Calculated properties

At the DFT-r2SCAN level, Mo2SeI2 [P1, no. 1] shows a net magnetic moment of 0.00 μB per atom. At the r²SCAN+rVV10 level, Cs2CuHg2O4 [P2_1/m, no. 11] (remark: the magnetic order is undecided) shows a net magnetic moment of 0.01 μB per atom. At the r²SCAN+rVV10 level, ferric iodide [R-3, no. 148] shows a net magnetic moment of 0.00 μB per atom. At the r²SCAN+rVV10 level, Rb2KMnCl5 [P4/mmm] shows a net magnetic moment of 0.00 μB per atom.